[optB86b-vdW] ScGeSbS4 in R3m (remark: doubtful: it includes the strain energy of another functional's geometry): formation energy = -0.95 eV/atom
[MACE-MPA-0 (machine-learned potential)] Zn2InNO2 in Cmc21: bulk modulus = 104 GPa
[MACE-MPA-0 (machine-learned potential)] Ni5AuAg2 in Fmm2: shear modulus (Hill average) = 43.27 GPa, Young's modulus (Hill average) = 117.5 GPa, highest zone-centre vibration of the computed cell = 240.3 cm⁻¹, energy of mixing from Au3Ag and Ni3Ag in the Pmm2 structure = 15.16 meV/atom, Poisson's ratio (Hill average) = 0.358, longitudinal speed of sound in a polycrystal = 4.254 km/s
[DFT-r2SCAN] Ag2Pb2Se3 in C2/m: theoretical band gap = 0.57 eV
[SOGGA] Al4NAs3 in Pmm2: volume = 18.8 Å³/atom
[DFT-PBEsol] AlBP2 in P3m1, at 6 GPa (remark: without LO-TO splitting): highest zone-center phonon = 724 cm-1
[DFT-PBEsol] Hf2AlN in R-3m: lowest optical phonon at the zone centre (negative if imaginary) = 105.7 cm⁻¹, resistivity from phonons at 300 K (in the basal plane) = 21.45 μΩ cm, resistivity from phonons at 300 K (along c) = 22.96 μΩ cm, electron-phonon coupling constant λ = 0.372, electrons' mean free path at 300 K = 8.173 nm
[DFT (LDA)] Hf3CN2 in P-3m1: density of states within about 0.2 eV of the Fermi level = 0.265 states/eV per atom
[DFT-PBEsol] Fr2KYCl6 in Fm-3m: formation energy = -2.18 eV/atom
[DFT-r2SCAN] Pb3S4 in Pbam (remark: doubtful: the gap is so narrow that the bands may be crossed or inverted): theoretical band gap = 0.06 eV
[rVV10] Zr2SnS6 in C2/m: electron effective mass = 0.61 m_e
[DFT-r2SCAN] PdPtS2 in I4122: formation energy = -0.51 eV/atom